Relaxed structures from a DFT study of these cases:
- an O vacancy with added 2 H near the interface of amorphous HfO2 on monolayer WS2
- an O vacancy near the interface of amorphous HfO2 on monolayer WS2

They can include metastable forms and reference structures, such as a clean host or a free molecule. Learned potentials proposed many of the starting structures, and made any amorphous part.

A periodic cell (H10Hf46O95S32W16, charge +2), relaxed in r2SCAN+rVV10:
199
Lattice="12.6808 0 0 0 10.9819 0 0 0 19.6542" pbc="T T T"
S 1.432 1.409 1.547
S 4.581 1.413 1.544
S 7.749 1.405 1.509
S 10.952 1.41 1.54
S 6.164 4.148 1.523
S 9.363 4.132 1.515
S 12.54 4.138 1.528
S 1.44 6.893 1.523
S 7.75 6.895 1.498
S 10.947 6.881 1.485
S 3.023 9.657 1.532
S 6.168 9.656 1.542
S 9.358 9.665 1.508
S 12.548 9.656 1.496
S 3.007 4.15 1.566
S 4.571 6.916 1.559
W 10.957 8.721 3.038
W 3.009 0.492 3.114
W 6.176 0.497 3.1
W 9.341 0.499 3.074
W 12.529 0.479 3.099
W 1.426 3.234 3.123
W 4.599 3.238 3.113
W 7.763 3.238 3.071
W 10.945 3.244 3.097
W 3.01 5.985 3.117
W 6.179 5.986 3.083
W 9.345 5.981 3.051
W 12.529 5.979 3.076
W 1.434 8.725 3.079
W 4.596 8.738 3.111
W 7.761 8.724 3.065
S 7.762 1.418 4.649
S 6.199 4.162 4.649
S 9.344 4.166 4.637
S 7.774 6.901 4.628
S 10.919 6.896 4.6
S 9.365 9.616 4.586
S 12.525 9.612 4.623
S 1.413 1.392 4.674
S 4.597 1.407 4.678
S 10.914 1.399 4.652
S 3.023 4.156 4.691
S 12.517 4.171 4.665
S 1.419 6.902 4.659
S 4.611 6.901 4.666
S 3.003 9.635 4.669
S 6.199 9.642 4.665
H 8.971 10.125 6.684
H 11.309 7.392 6.912
H 8.995 3.42 7.104
H 2.387 2.019 7.348
O 11.91 10.647 7.312
H 6.29 5.432 7.396
O 12.142 7.471 7.397
O 9.142 10.785 7.367
Hf 10.734 1.175 7.533
O 12.102 2.556 7.451
O 6.658 6.304 7.606
O 3.615 6.627 7.607
O 1.605 4.673 7.686
O 5.314 3.839 7.752
O 8.886 2.833 7.874
O 4.268 9.797 7.882
O 1.892 9.76 8.03
O 5.104 1.121 8.28
Hf 3.61 4.765 8.26
Hf 3.069 0.468 8.414
O 11.04 4.934 8.411
Hf 6.651 2.603 8.548
O 7.526 9.005 8.478
Hf 12.629 9.252 8.453
Hf 0.985 2.878 8.553
Hf 0.093 5.827 8.584
Hf 3.245 8.191 8.69
Hf 5.952 10.231 8.87
O 1.289 7.48 9.097
O 7.453 0.707 9.244
O 1.108 1.061 9.306
Hf 7.166 7.1 9.277
O 10.43 0.739 9.44
O 9.054 6.38 9.432
O 10.67 8.837 9.417
Hf 9.079 10.063 9.405
O 3.057 3.113 9.579
O 7.401 4.288 9.578
Hf 9.565 4.385 9.634
O 5.257 8.071 9.609
O 0.673 4.224 10.061
O 3.602 5.572 10.129
O 3.195 0.142 10.352
H 4.836 2.356 10.394
O 12.129 6.518 10.429
O 0.431 9.663 10.399
O 5.801 2.499 10.481
O 11.088 3.199 10.611
O 3.036 8.253 10.828
O 8.4 8.527 10.845
O 5.787 10.559 10.81
O 8.471 2.623 11.021
Hf 10.161 7.344 10.955
O 6.492 6.211 11.086
Hf 0.848 7.867 11.228
Hf 1.133 0.473 11.25
Hf 10.277 1.562 11.341
O 8.841 10.917 11.318
Hf 2.761 4.044 11.432
O 10.186 5.331 11.41
Hf 4.588 6.9 11.355
Hf 7.096 1.034 11.491
Hf 6.8 4.188 11.604
Hf 12.115 4.701 11.73
Hf 4.037 10.12 11.907
O 1.433 5.553 11.986
O 1.742 2.296 12.085
O 11.594 8.225 12.137
O 12.003 0.741 12.2
O 4.8 4.316 12.198
O 5.258 8.555 12.498
O 2.079 10.257 12.531
Hf 8.214 9.267 12.788
O 4.563 0.616 13.027
O 6.785 2.459 13.027
O 8.151 4.683 13.04
O 9.232 7.383 13.002
O 1.451 7.915 13.088
O 3.706 6.571 13.184
O 7.146 10.893 13.231
O 9.764 1.699 13.306
O 12.263 3.565 13.39
O 9.913 9.818 13.529
O 2.725 4.05 13.639
O 12.13 6.131 13.655
Hf 1.748 6.099 14.042
Hf 11.012 7.943 14.092
Hf 11.13 0.361 14.177
Hf 1.295 2.596 14.175
O 5.983 5.943 14.172
Hf 8.5 3.026 14.312
Hf 8.02 6.292 14.427
Hf 5.008 7.754 14.378
O 7.159 8.312 14.427
Hf 1.573 9.466 14.434
Hf 5.86 0.888 14.495
Hf 4.587 4.48 14.452
O 12.21 9.593 14.565
O 1.683 0.559 14.688
O 3.537 9.106 14.845
O 4.736 2.508 15.123
Hf 11.523 4.783 15.217
O 9.959 6.173 15.155
O 0.904 4.569 15.34
O 12.404 1.77 15.368
O 1.338 7.544 15.422
O 7.485 1.794 15.543
O 10.143 3.273 15.482
O 7.77 4.532 15.521
O 3.393 5.811 15.497
O 5.674 10.282 15.685
O 10.139 0.546 15.836
O 9.892 8.712 15.899
O 2.235 2.615 16.121
O 11.95 6.569 16.422
O 5.211 7.783 16.397
O 7.816 6.924 16.497
O 5.254 4.506 16.592
Hf 7.057 8.887 16.642
Hf 1.255 0.736 16.748
O 1.615 9.684 16.666
Hf 3.869 9.519 16.877
Hf 11.19 2.093 17.074
Hf 4.207 2.482 17.11
Hf 10.132 7.117 17.139
O 11.793 4.098 17.188
O 8.047 10.532 17.168
O 3.317 0.545 17.308
Hf 1.198 3.999 17.322
Hf 0.79 7.741 17.292
O 12.039 0.129 17.422
Hf 7.171 5.066 17.355
Hf 10.222 10.186 17.393
Hf 7.72 1.558 17.524
Hf 3.776 6.002 17.474
O 3.033 7.923 17.827
O 5.774 1.582 17.914
O 1.591 5.936 17.875
O 0.518 2.224 18.035
O 11.556 8.467 17.971
O 3.221 4.012 18.07
O 9.718 1.265 18.224
O 7.817 3.436 18.155
O 5.618 9.44 18.17
O 9.132 5.664 18.251
O 8.887 8.513 18.268
O 5.641 6.063 18.537
H 5.808 10.3 18.575
H 9.509 4.888 18.684
H 5.802 6.82 19.113
H 8.757 8.333 19.206

A periodic cell (H10Hf46O95S32W16, charge +2), relaxed in r2SCAN+rVV10:
199
Lattice="12.6808 0 0 0 10.9819 0 0 0 19.6542" pbc="T T T"
S 1.465 1.369 1.55
S 4.612 1.373 1.549
S 7.776 1.366 1.507
S 10.984 1.369 1.535
S 6.192 4.11 1.526
S 9.392 4.094 1.511
S 12.574 4.099 1.528
S 10.979 6.842 1.486
S 1.473 6.855 1.529
S 7.779 6.855 1.501
S 3.055 9.617 1.538
S 6.198 9.614 1.545
S 9.39 9.621 1.509
S 12.582 9.615 1.499
S 3.04 4.111 1.573
S 4.601 6.876 1.569
W 10.989 8.68 3.04
W 12.559 0.438 3.1
W 3.04 0.452 3.118
W 6.207 0.456 3.103
W 9.371 0.459 3.069
W 1.457 3.194 3.127
W 4.631 3.198 3.12
W 7.793 3.199 3.07
W 10.975 3.204 3.092
W 3.04 5.945 3.124
W 6.211 5.945 3.089
W 9.376 5.941 3.051
W 12.56 5.939 3.077
W 1.466 8.686 3.085
W 4.628 8.699 3.118
W 7.792 8.683 3.069
S 7.796 1.379 4.646
S 10.94 1.36 4.645
S 9.376 4.125 4.634
S 7.808 6.86 4.632
S 10.95 6.856 4.601
S 9.398 9.579 4.587
S 12.555 9.574 4.628
S 1.443 1.351 4.677
S 4.63 1.366 4.683
S 3.053 4.116 4.697
S 6.233 4.12 4.656
S 12.544 4.131 4.663
S 1.446 6.862 4.665
S 4.644 6.86 4.671
S 3.034 9.595 4.675
S 6.232 9.603 4.67
H 8.931 10.076 6.688
H 11.31 7.352 6.916
H 8.997 3.415 7.148
O 11.864 10.642 7.309
H 2.332 2.054 7.38
O 12.033 2.534 7.387
H 6.305 5.433 7.398
O 12.135 7.455 7.411
O 9.098 10.749 7.359
Hf 10.652 1.158 7.524
O 6.616 6.33 7.591
O 3.586 6.688 7.555
O 1.607 4.654 7.706
O 5.258 3.87 7.794
O 8.922 2.831 7.924
O 4.239 9.793 7.866
O 1.851 9.748 8.008
Hf 3.599 4.866 8.219
O 5.013 1.136 8.313
Hf 3.004 0.437 8.38
Hf 0.869 2.871 8.5
O 11.104 4.902 8.456
O 7.489 8.996 8.503
Hf 12.578 9.256 8.454
Hf 0.117 5.846 8.614
Hf 6.583 2.625 8.658
Hf 3.226 8.212 8.709
Hf 5.916 10.241 8.868
O 1.28 7.502 9.119
O 7.419 0.71 9.216
O 1.079 1.096 9.3
Hf 7.158 7.068 9.286
O 10.408 0.724 9.432
O 9.079 6.391 9.422
O 10.653 8.834 9.424
Hf 9.046 10.049 9.416
O 3.138 3.063 9.621
O 7.417 4.389 9.557
O 5.223 8.061 9.608
H 3.971 2.557 9.703
Hf 9.562 4.373 9.653
O 0.769 4.194 10.086
O 3.564 5.574 10.113
O 3.145 0.115 10.318
O 0.41 9.691 10.39
O 5.87 2.557 10.511
O 12.147 6.51 10.46
O 11.147 3.178 10.592
O 3.016 8.261 10.85
O 5.758 10.574 10.802
O 8.395 8.525 10.852
O 8.532 2.672 10.983
Hf 10.151 7.336 10.969
O 6.467 6.236 11.096
Hf 0.832 7.907 11.245
Hf 1.114 0.492 11.254
Hf 10.268 1.566 11.328
O 8.809 10.939 11.302
Hf 7.05 1.091 11.447
O 10.199 5.314 11.418
Hf 4.564 6.897 11.378
Hf 2.757 4.072 11.524
Hf 6.765 4.189 11.57
Hf 12.131 4.683 11.722
Hf 4.018 10.137 11.895
O 1.438 5.563 12.02
O 1.756 2.309 12.104
O 11.581 8.248 12.135
O 12 0.756 12.21
O 4.775 4.413 12.216
O 5.239 8.573 12.486
O 2.049 10.27 12.529
Hf 8.197 9.306 12.778
O 4.511 0.614 13.048
O 6.782 2.482 13.019
O 8.124 4.705 13.034
O 9.228 7.402 12.999
O 1.43 7.934 13.106
O 3.692 6.612 13.232
O 7.106 10.917 13.2
O 9.753 1.719 13.293
O 12.267 3.58 13.398
O 9.896 9.846 13.526
O 2.721 4.067 13.663
O 12.125 6.156 13.678
Hf 1.73 6.127 14.075
Hf 10.997 7.967 14.093
Hf 11.111 0.386 14.179
Hf 1.288 2.604 14.198
O 5.969 5.993 14.209
Hf 8.485 3.05 14.295
Hf 8.012 6.309 14.417
Hf 5.015 7.815 14.383
O 7.162 8.344 14.424
Hf 1.556 9.488 14.446
Hf 5.844 0.906 14.478
Hf 4.585 4.527 14.489
O 12.194 9.62 14.564
O 1.68 0.574 14.704
O 3.514 9.123 14.863
O 4.732 2.538 15.126
Hf 11.509 4.804 15.228
O 9.951 6.202 15.16
O 12.396 1.783 15.377
O 0.889 4.581 15.355
O 1.312 7.57 15.444
O 7.474 1.815 15.53
O 10.134 3.292 15.476
O 7.762 4.553 15.518
O 3.352 5.803 15.539
O 5.666 10.291 15.664
O 10.126 0.57 15.842
O 9.895 8.737 15.901
O 2.224 2.631 16.134
O 5.199 7.81 16.409
O 11.938 6.57 16.459
O 7.811 6.949 16.496
O 5.247 4.531 16.604
Hf 7.046 8.911 16.646
O 1.598 9.701 16.687
Hf 1.244 0.752 16.765
Hf 3.853 9.533 16.89
Hf 11.177 2.111 17.079
Hf 4.199 2.497 17.111
Hf 10.118 7.139 17.144
O 11.779 4.108 17.198
O 8.038 10.555 17.163
O 3.308 0.563 17.318
Hf 1.186 4.017 17.337
Hf 0.772 7.756 17.317
O 12.025 0.149 17.432
Hf 7.169 5.09 17.353
Hf 10.21 10.207 17.397
Hf 7.715 1.583 17.508
Hf 3.763 6.015 17.5
O 3.02 7.939 17.845
O 5.77 1.596 17.909
O 1.577 5.951 17.903
O 0.51 2.24 18.049
O 11.54 8.49 17.984
O 3.214 4.024 18.083
O 9.705 1.286 18.229
O 7.81 3.457 18.15
O 5.606 9.49 18.169
O 9.123 5.684 18.258
O 8.869 8.537 18.269
O 5.643 6.08 18.542
H 5.79 10.366 18.544
H 9.501 4.906 18.685
H 5.809 6.826 19.131
H 8.744 8.365 19.208

A periodic cell (H10Hf46O95S32W16, charge +2), relaxed in r2SCAN+rVV10:
199
Lattice="12.6808 0 0 0 10.9819 0 0 0 19.6542" pbc="T T T"
S 4.49 1.419 1.543
S 7.664 1.414 1.516
S 9.275 4.139 1.524
S 12.445 4.148 1.536
S 6.078 4.153 1.52
S 1.344 6.909 1.529
S 4.48 6.922 1.548
S 7.663 6.903 1.494
S 10.856 6.894 1.494
S 2.923 9.665 1.537
S 6.074 9.668 1.54
S 9.268 9.677 1.516
S 12.453 9.669 1.514
S 1.337 1.416 1.554
S 10.863 1.421 1.556
S 2.913 4.158 1.562
W 2.917 0.502 3.117
W 6.085 0.506 3.102
W 9.251 0.51 3.087
W 12.438 0.491 3.115
W 1.335 3.244 3.126
W 4.508 3.247 3.108
W 7.672 3.247 3.077
W 10.854 3.254 3.111
W 2.919 5.995 3.112
W 6.088 5.993 3.076
W 9.253 5.991 3.055
W 12.437 5.99 3.083
W 1.34 8.736 3.093
W 4.503 8.745 3.107
W 7.665 8.731 3.062
W 10.862 8.73 3.052
S 6.104 4.174 4.648
S 9.249 4.179 4.645
S 7.678 6.909 4.625
S 10.824 6.902 4.607
S 9.26 9.62 4.588
S 12.426 9.626 4.647
S 1.327 1.405 4.68
S 4.507 1.419 4.677
S 7.668 1.426 4.657
S 10.824 1.408 4.673
S 2.937 4.166 4.684
S 12.43 4.184 4.672
S 1.333 6.908 4.663
S 4.521 6.908 4.659
S 2.917 9.644 4.673
S 6.105 9.649 4.663
H 9.025 10.097 6.674
H 11.216 7.371 6.922
H 9.017 3.461 7.165
H 2.378 1.971 7.273
O 12.08 7.481 7.343
O 12.097 2.601 7.443
H 6.316 5.443 7.402
O 9.303 10.712 7.364
Hf 10.662 1.298 7.573
O 1.602 4.753 7.608
O 6.681 6.324 7.581
O 3.628 6.658 7.63
O 12.086 10.874 7.572
O 5.308 3.881 7.794
O 8.964 2.838 7.913
O 4.292 9.833 7.852
O 1.905 9.813 8.027
O 5.126 1.123 8.266
Hf 3.629 4.799 8.276
Hf 3.149 0.522 8.392
O 11.001 4.988 8.377
Hf 12.624 9.203 8.425
Hf 1.03 3.008 8.471
O 7.574 8.991 8.489
H 0.342 0.61 8.566
Hf 0.06 5.857 8.568
Hf 6.595 2.619 8.678
Hf 3.241 8.251 8.656
Hf 5.992 10.212 8.851
O 1.278 7.517 9.044
O 7.486 0.688 9.214
O 0.984 1.076 9.222
Hf 7.197 7.056 9.282
O 10.717 8.859 9.418
Hf 9.107 10.069 9.424
O 10.401 0.795 9.459
O 2.937 3.101 9.491
O 9.105 6.434 9.456
O 7.465 4.401 9.566
O 5.283 8.103 9.583
Hf 9.592 4.412 9.664
O 0.574 4.285 9.934
O 3.695 5.492 10.172
O 3.12 0.198 10.338
O 0.433 9.701 10.349
O 12.176 6.555 10.444
O 5.931 2.543 10.527
O 11.123 3.208 10.63
O 3.034 8.271 10.769
O 5.759 10.597 10.772
O 8.441 8.549 10.864
O 8.542 2.667 11.026
Hf 10.198 7.359 10.983
O 6.478 6.224 11.099
Hf 0.861 7.931 11.21
Hf 1.131 0.467 11.274
Hf 4.598 6.96 11.323
O 8.858 10.941 11.329
Hf 10.288 1.588 11.368
O 10.242 5.353 11.421
Hf 7.092 1.077 11.453
Hf 2.941 3.951 11.472
Hf 6.828 4.167 11.584
Hf 12.175 4.693 11.722
Hf 4.052 10.181 11.886
O 1.525 5.399 11.974
O 1.768 2.278 12.058
O 12.027 0.732 12.22
O 11.639 8.265 12.152
O 4.865 4.246 12.284
O 5.229 8.595 12.485
O 2.054 10.216 12.496
Hf 8.251 9.292 12.792
O 8.186 4.672 13.048
O 9.276 7.389 13.007
O 4.516 0.623 13.072
O 6.842 2.434 13.053
O 1.499 7.866 13.054
O 3.751 6.556 13.152
O 7.105 10.867 13.185
O 9.794 1.688 13.335
O 12.292 3.537 13.385
O 9.946 9.82 13.55
O 12.171 6.108 13.614
O 2.793 3.985 13.669
Hf 1.806 6.055 14.012
Hf 11.05 7.923 14.107
Hf 11.164 0.349 14.192
Hf 1.324 2.576 14.174
O 6.014 5.943 14.195
Hf 8.523 3.017 14.323
Hf 8.048 6.279 14.415
Hf 5.039 7.749 14.358
O 7.182 8.307 14.406
Hf 1.602 9.426 14.424
Hf 5.895 0.877 14.488
Hf 4.649 4.449 14.481
O 12.244 9.57 14.583
O 1.696 0.529 14.671
O 3.567 9.104 14.839
O 9.985 6.147 15.143
O 4.784 2.485 15.161
Hf 11.556 4.765 15.19
O 0.94 4.546 15.322
O 12.435 1.758 15.38
O 1.395 7.513 15.393
O 10.176 3.263 15.493
O 7.79 4.523 15.529
O 3.43 5.789 15.486
O 7.515 1.774 15.559
O 5.713 10.28 15.689
O 10.169 0.533 15.85
O 9.916 8.698 15.901
O 2.26 2.583 16.121
O 11.979 6.591 16.347
O 5.24 7.778 16.377
O 7.852 6.919 16.491
O 5.285 4.496 16.616
Hf 7.088 8.879 16.63
O 1.64 9.659 16.649
Hf 1.274 0.714 16.741
Hf 3.9 9.5 16.869
Hf 11.214 2.091 17.079
Hf 4.232 2.448 17.131
Hf 10.164 7.097 17.128
O 11.826 4.107 17.175
O 8.078 10.515 17.187
O 3.336 0.521 17.315
Hf 1.227 3.98 17.309
Hf 0.822 7.723 17.263
O 12.068 0.112 17.431
Hf 7.198 5.064 17.36
Hf 10.252 10.171 17.399
Hf 7.743 1.545 17.539
Hf 3.803 5.981 17.467
O 3.063 7.905 17.814
O 5.798 1.561 17.945
O 1.611 5.921 17.856
O 0.536 2.214 18.03
O 11.598 8.433 17.963
O 3.243 3.995 18.069
O 9.746 1.261 18.232
O 7.834 3.429 18.159
O 5.652 9.409 18.165
O 9.162 5.654 18.253
O 8.94 8.493 18.274
O 5.664 6.081 18.535
H 5.844 10.264 18.579
H 9.534 4.873 18.68
H 5.821 6.869 19.071
H 8.814 8.301 19.209

A periodic cell (H10Hf46O95S32W16, charge +2), relaxed in r2SCAN+rVV10:
199
Lattice="12.6808 0 0 0 10.9819 0 0 0 19.6542" pbc="T T T"
S 11.017 6.879 1.44
S 9.428 9.661 1.449
S 12.629 9.659 1.446
S 1.515 1.424 1.513
S 4.653 1.432 1.523
S 7.805 1.42 1.466
S 11.029 1.418 1.476
S 9.426 4.141 1.475
S 12.618 4.146 1.488
S 6.226 4.164 1.509
S 1.516 6.899 1.493
S 7.809 6.897 1.475
S 3.104 9.668 1.507
S 6.237 9.663 1.515
S 3.084 4.164 1.551
S 4.643 6.923 1.552
W 9.412 0.501 3.003
W 12.603 0.486 3.047
W 7.833 3.248 3.039
W 11.014 3.248 3.046
W 9.417 5.987 3.015
W 12.597 5.984 3.038
W 1.505 8.731 3.042
W 7.839 8.733 3.031
W 11.029 8.725 2.983
W 3.082 0.509 3.087
W 6.247 0.507 3.071
W 1.496 3.244 3.096
W 4.668 3.25 3.103
W 3.076 5.996 3.102
W 6.249 5.994 3.076
W 4.673 8.745 3.092
S 9.454 9.632 4.535
S 7.853 1.421 4.603
S 10.975 1.392 4.573
S 6.276 4.165 4.639
S 9.423 4.169 4.598
S 12.575 4.173 4.626
S 1.473 6.914 4.632
S 7.858 6.913 4.603
S 10.993 6.909 4.559
S 12.588 9.622 4.57
S 3.075 9.65 4.629
S 6.282 9.654 4.638
S 1.477 1.401 4.651
S 4.671 1.413 4.656
S 3.08 4.171 4.674
S 4.675 6.91 4.659
H 1.837 9.829 6.722
H 8.502 9.934 6.746
H 8.85 3.412 7.094
H 11.092 7.113 7.134
O 11.617 2.527 7.243
O 11.733 10.635 7.198
O 8.908 10.594 7.314
Hf 10.394 1.052 7.382
H 2.911 2.663 7.382
H 6.139 5.498 7.403
O 1.565 9.23 7.426
O 6.642 6.325 7.526
O 11.961 7.351 7.482
O 3.291 6.508 7.732
O 1.282 4.49 7.822
O 8.74 2.83 7.868
O 5.257 3.979 7.882
O 5.197 1.237 8.227
O 3.849 10.121 8.234
Hf 3.391 4.569 8.309
Hf 12.341 9.237 8.366
O 7.363 8.952 8.544
Hf 6.609 2.734 8.644
O 11.237 4.825 8.583
Hf 3.081 8.236 8.637
Hf 0.048 3.062 8.743
Hf 3.241 1.256 8.75
Hf 0.205 5.948 8.759
Hf 5.78 10.233 8.866
O 1.071 1.404 9.189
O 1.153 7.693 9.224
O 7.385 0.627 9.284
O 10.29 0.69 9.33
Hf 7.114 6.974 9.274
O 9.108 6.402 9.403
O 10.564 8.804 9.407
Hf 8.915 10.008 9.426
O 5.123 8.042 9.466
O 7.427 4.513 9.593
Hf 9.549 4.376 9.687
O 3.267 3.012 9.774
O 0.745 4.384 10.203
O 3.493 5.505 10.221
O 0.308 9.929 10.166
O 11.307 3.027 10.422
O 3.022 0.394 10.541
O 5.977 2.581 10.513
O 12.164 6.625 10.621
O 2.954 8.39 10.768
O 5.574 10.637 10.777
O 8.622 2.724 10.906
O 8.351 8.494 10.872
Hf 10.143 7.314 10.994
O 6.341 6.241 11.094
Hf 1.036 0.633 11.16
Hf 10.245 1.515 11.276
Hf 4.455 6.994 11.266
Hf 0.731 8.244 11.277
O 8.81 10.918 11.321
Hf 7.027 1.052 11.398
O 10.217 5.247 11.385
Hf 2.867 3.993 11.584
Hf 6.745 4.197 11.607
Hf 12.2 4.752 11.841
Hf 3.872 10.193 11.955
O 1.646 2.345 12.145
O 11.499 8.426 12.144
O 11.934 0.745 12.203
O 1.455 5.376 12.215
O 4.833 4.222 12.346
O 1.773 10.173 12.408
O 5.134 8.613 12.459
Hf 8.164 9.274 12.791
O 6.833 2.415 12.999
O 8.131 4.685 13.041
O 9.226 7.369 12.997
O 3.685 6.564 13.136
O 1.406 7.872 13.082
O 6.979 10.839 13.115
O 4.352 0.602 13.174
O 9.72 1.715 13.247
O 12.184 3.551 13.459
O 12.027 6.153 13.632
O 9.814 9.851 13.598
O 2.785 3.96 13.772
Hf 1.783 6.1 14.096
Hf 10.956 7.976 14.118
Hf 11.067 0.396 14.171
Hf 1.26 2.592 14.214
O 5.957 5.964 14.201
Hf 8.473 3.016 14.304
Hf 4.969 7.758 14.325
Hf 7.985 6.282 14.427
O 7.125 8.312 14.397
Hf 1.494 9.458 14.432
Hf 5.832 0.871 14.468
Hf 4.62 4.45 14.526
O 12.146 9.624 14.575
O 1.653 0.541 14.681
O 3.471 9.101 14.799
O 4.764 2.486 15.194
Hf 11.481 4.784 15.224
O 9.913 6.168 15.185
O 12.375 1.743 15.399
O 0.877 4.576 15.353
O 1.248 7.56 15.425
O 7.465 1.769 15.53
O 10.111 3.261 15.489
O 7.708 4.518 15.516
O 3.404 5.854 15.504
O 5.642 10.287 15.67
O 10.1 0.557 15.851
O 9.875 8.7 15.905
O 2.195 2.589 16.156
O 5.165 7.811 16.358
O 11.912 6.547 16.456
O 7.772 6.923 16.493
O 5.221 4.506 16.64
Hf 7.004 8.882 16.633
O 1.571 9.673 16.665
Hf 1.209 0.72 16.759
Hf 3.824 9.503 16.847
Hf 11.151 2.083 17.093
Hf 4.173 2.44 17.146
O 11.758 4.082 17.195
Hf 10.095 7.107 17.155
O 8.009 10.52 17.155
O 3.28 0.523 17.323
Hf 1.16 3.984 17.34
Hf 0.745 7.733 17.31
O 11.997 0.117 17.445
Hf 7.141 5.065 17.358
Hf 10.181 10.182 17.402
Hf 7.69 1.546 17.515
Hf 3.742 5.993 17.491
O 2.998 7.917 17.821
O 1.56 5.927 17.88
O 5.752 1.561 17.951
O 11.518 8.461 17.986
O 0.477 2.208 18.057
O 7.794 3.428 18.139
O 3.184 4 18.08
O 9.675 1.245 18.24
O 5.567 9.442 18.156
O 9.091 5.661 18.264
O 8.842 8.507 18.265
O 5.619 6.102 18.526
H 5.751 10.311 18.545
H 9.464 4.879 18.689
H 5.78 6.876 19.079
H 8.706 8.322 19.201
